Calculated properties

| formula | system | method | remark | result |
|---|---|---|---|---|
| He/1H-MoTe2 (one He atom, free-standing monolayer, one top-side V_Te) | at the penetration transition state | r²SCAN+rVV10 | - | harmonic frequency of the adsorbate's highest mode (frozen substrate) 677 cm^-1; frozen-sheet ν̃_harm of the 2nd highest guest mode 605 cm^-1; imaginary frequency νi of the reaction-coordinate mode (fixed membrane) 397 cm^-1 |
| one Br atom on free-standing graphene with a divacancy whose 4 rim atoms each carry one H | at the penetration transition state | r²SCAN+rVV10 | - | harmonic frequency of the adsorbate's highest mode (frozen substrate) 274 cm^-1; frozen-sheet ν̃_harm of the 2nd highest guest mode 215 cm^-1 |
| one He atom on free-standing monolayer 1H-MoS2 with a vacancy of one Mo and three of its S neighbours (cut from the upper face) | at the penetration transition state | r²SCAN+rVV10 | the defect has reconstructed, with an atom moved to another site | harmonic frequency of the adsorbate's highest mode (frozen substrate) 756 cm^-1; frozen-sheet ν̃_harm of the 2nd highest guest mode 538 cm^-1; imaginary frequency νi of the reaction-coordinate mode (fixed membrane) 322 cm^-1 |